Computed values

| crystal | space group | case | theory | remark | strain energy E_s [meV/atom] |
|---|---|---|---|---|---|
| barium tetragermanate | P321 | (11-20)-plane biaxial strain: +1.6%, cell clamped out of plane | r2SCAN | doubtful: two programs disagree under PBEsol | 4.857 |